Cd4Sn4Se5STe2 (space group I4mm) was studied in BEEF-vdW (remark: doubtful: it includes the strain energy of another functional's geometry), where its ΔE_mix vs. P4mm Cd2Sn2Se3Te and P4mm Cd2Sn2S3Te equals 2.536 meV atom⁻¹.
Cd2Sn2SeS2Te (space group P4mm) was studied in BEEF-vdW (remark: doubtful: it includes the strain energy of another functional's geometry), where its ΔE_mix vs. P4mm Cd2Sn2Se3Te and P4mm Cd2Sn2S3Te equals 8.619 meV atom⁻¹.